Simulation summary

## SnFe3Ti2 (space group P6_3/mmc, No. 194)
r2SCAN meta-GGA results
nearest-neighbour spacing d(Fe–Fe): 2.35 Å
shortest Fe–Sn bond length: 2.59 Å
shortest Ti–Fe bond length: 2.91 Å